interstitial O at the (211) twin boundary in θ-CuAl2, areal solute density 1/0.74 nm⁻² | r2SCAN (remark: not checked against measurements) | effect of solute on work of separation, per solute atom, Rice-Wang (positive = cohesion-enhancing, negative = embrittling), ground-state solute site on either fracture surface: -0.20 eV | change in ideal work of separation per area, solute in its most stable free-surface site on either side: -0.04 J/m^2 | free-surface segregation energy ΔE_seg^FS in CuAl2, relative to the solute on an interstitial bulk site, for the most stable site on either fracture surface (negative = segregation favored): -0.60 eV
Mg_Al at the Σ5 (310)[001] STGB of CsCl-type NiAl, areal solute density 1/0.78 nm⁻² | RPBE (remark: not checked against measurements) | effect of solute on work of separation, per solute atom, Rice-Wang (positive = cohesion-enhancing, negative = embrittling), ground-state solute site on either fracture surface: -0.54 eV
N impurity at the fcc-Cu Σ13(431)[-111] STGB, areal solute density 1/0.98 nm⁻² | PBEsol (remark: only its sign in r2SCAN was checked against measurements) | effect of solute on work of separation, per solute atom, Rice-Wang (positive = cohesion-enhancing, negative = embrittling), ground-state solute site on either fracture surface: -0.29 eV
Si at the coincidence interface of Ir(111) with Ti-terminated TiN(111), one solute atom per 1.02 nm², matched at 16:13 surface cells, rotated by 13.9°, TiN strained by 0.8% and 0.8% | r2SCAN (remark: this method missed its lab check; an idealized interface, with no sites tried inside the TiN; the conductor would break within itself first) | ΔW_sep per solute atom (Rice-Wang), solute on the Ir fracture surface, negative for embrittlement: -0.88 eV | areal change in interface separation energy caused by the solute, solute left on the Ir surface: -0.14 J/m^2
S at the Σ9 (114)[1-10] symmetric tilt grain boundary in fcc Ir, one solute atom per 1.25 nm² | r2SCAN (remark: only its sign was checked against measurements; the parted cell's thin grains changed as it relaxed) | change in Griffith work of interfacial separation per solute atom (Rice-Wang, negative if embrittling), solute kept at the site where cleavage finds it: -3.29 eV | Δ(2γ_int), solute left at its as-cleaved site: -0.42 J/m^2
interstitial O at the metastable form of the coincidence interface of Al-terminated θ-CuAl2(001) with N-terminated WC-type TaN(0001), 1 solute per 1.08 nm², 3:15 surface unit cell match, twist angle 15°, TaN strain 0.1% and -3.7% | RPBE (remark: the same calculation in r2SCAN missed its lab check; an idealized interface, with no sites tried inside the TaN; the clean interface may be only metastable; a lower structure may exist; the fracture surfaces are metastable; the conductor would break within itself first) | Rice-Wang embrittlement energy per solute atom, signed negative for embrittlers and positive for cohesion enhancers, solute ending up on the CuAl2 fracture surface: 0.06 eV
Re at the Σ9 (221)[1-10] symmetric tilt grain boundary in bcc Mo, one solute atom per 0.89 nm² | PBEsol (remark: only its sign in r2SCAN was checked against measurements) | change in Griffith work of interfacial separation per solute atom (Rice-Wang, negative if embrittling), solute kept at the site where cleavage finds it: 0.69 eV
Cu impurity at the (11-24) symmetric tilt boundary with [1-100] tilt axis in hexagonal close-packed Ru, areal solute density 1/0.65 nm⁻² | PBEsol (remark: only its sign in r2SCAN was checked against measurements) | effect of solute on work of separation, per solute atom, Rice-Wang (positive = cohesion-enhancing, negative = embrittling), ground-state solute site on either fracture surface: -1.08 eV